crystal & symmetry & functional & alloy formation enthalpy from the F-43m parent compounds AlAs and AlP [meV per atom] \\
\hline
tetragonal ordered AlAs0.5P0.5 & P-4m2 & DFT (r2SCAN) & 6.905 \\